Computed values

When CoThI (space group P-3m1) is calculated with r²SCAN+rVV10, the occupation n_3d per Co atom is 7.8, the centroid of the occupied Co 3d PDOS (EF = 0) is -2.11 eV, the occupation n_6d per Th atom is 2.8, the centroid of the occupied Th 6d PDOS (EF = 0) is -2.77 eV, the occupation n_5f per Th atom is 0.5 and the centroid of the occupied Th 5f PDOS (EF = 0) is -2.13 eV. We ran r2SCAN on Zr6RhGe2 (space group P-62m) and found that its occupation n_4p per Ge atom is 3.1 and its centroid of the occupied Ge 4p PDOS (EF = 0) is -2.62 eV. We ran r²SCAN+U+rVV10 on CsNiFe2Cl8 (space group C2/m) and found that its occupation n_5p per Cs atom is 6.0, its centroid of the occupied Cs 5p PDOS (EF = 0) is -7.41 eV, its occupation n_3d per Ni atom is 8.3, its centroid of the occupied Ni 3d PDOS (EF = 0) is -4.46 eV, its occupation n_3d per Fe atom is 6.0 and its centroid of the occupied Fe 3d PDOS (EF = 0) is -5.49 eV. When Ti6CuSb2 (space group P-62m) is calculated with r2SCAN, the occupation n_3d per Ti atom is 3.0, the centroid of the occupied Ti 3d PDOS (EF = 0) is -1.38 eV, the occupation n_3d per Cu atom is 9.5, the centroid of the occupied Cu 3d PDOS (EF = 0) is -3.98 eV, the occupation n_5s per Sb atom is 1.5 and the centroid of the occupied Sb 5s PDOS (EF = 0) is -10.44 eV. When Ta2MnRh (space group P4/mmm) is calculated with r2SCAN, the occupation n_5d per Ta atom is 4.0, the centroid of the occupied Ta 5d PDOS (EF = 0) is -2.47 eV, the occupation n_3d per Mn atom is 5.6, the centroid of the occupied Mn 3d PDOS (EF = 0) is -2.68 eV, the occupation n_4d per Rh atom is 8.2 and the centroid of the occupied Rh 4d PDOS (EF = 0) is -3.24 eV. We ran r²SCAN+U on K2UI5 (space group Pnma) and found that its occupation n_3p per K atom is 6.0, its mean energy of the filled potassium 3p states measured from the valence band edge is -13.93 eV, its occupation n_6d per U atom is 1.8, its occupation n_5f per U atom is 3.2, its mean energy of the filled uranium 5f states measured from the valence band edge is -0.15 eV and its occupation n_5p per I atom is 5.4. When MgMnCr4Se8 (space group F-43m) is calculated with r2SCAN, the occupation n_3d per Mn atom is 5.3, the mean energy of the filled manganese 3d states measured from the valence band edge is -3.26 eV, the occupation n_3d per Cr atom is 4.7, the mean energy of the filled chromium 3d states measured from the valence band edge is -2.22 eV, the occupation n_4p per Se atom is 4.8 and the mean energy of the filled selenium 4p states measured from the valence band edge is -2.89 eV. When RhPtAuIn (space group F-43m) is calculated with r2SCAN, the occupation n_5s per In atom is 1.2, the centroid of the occupied In 5s PDOS (EF = 0) is -6.44 eV, the occupation n_5p per In atom is 2.1 and the centroid of the occupied In 5p PDOS (EF = 0) is -4.09 eV. We ran r2SCAN on K4Pb9 (space group P21/m) and found that its occupation n_3p per K atom is 6.0, its mean energy of the filled potassium 3p states measured from the valence band edge is -15.81 eV, its occupation n_6s per Pb atom is 1.7, its mean energy of the filled lead 6s states measured from the valence band edge is -8.34 eV, its occupation n_6p per Pb atom is 2.5 and its mean energy of the filled lead 6p states measured from the valence band edge is -2.18 eV. When Ba2Y(CO3)2F3 (space group Pbcn) is calculated with r2SCAN, the occupation n_2p per O atom is 4.8, the mean energy of the filled oxygen 2p states measured from the valence band edge is -2.81 eV, the occupation n_2p per F atom is 5.7 and the mean energy of the filled fluorine 2p states measured from the valence band edge is -2.89 eV. When Ba4SbP2 (space group I-42d) is calculated with r²SCAN+rVV10, the occupation n_5p per Ba atom is 6.0, the centroid of the occupied Ba 5p PDOS (EF = 0) is -12.91 eV, the occupation n_5s per Sb atom is 1.8, the centroid of the occupied Sb 5s PDOS (EF = 0) is -7.67 eV, the occupation n_5p per Sb atom is 4.8 and the centroid of the occupied Sb 5p PDOS (EF = 0) is -0.82 eV. We ran r2SCAN on V2PdN (space group Pmmn) and found that its occupation n_3d per V atom is 3.7, its centroid of the occupied V 3d PDOS (EF = 0) is -2.59 eV, its occupation n_4d per Pd atom is 9.2, its centroid of the occupied Pd 4d PDOS (EF = 0) is -3.45 eV, its occupation n_2p per N atom is 4.1 and its centroid of the occupied N 2p PDOS (EF = 0) is -6.60 eV.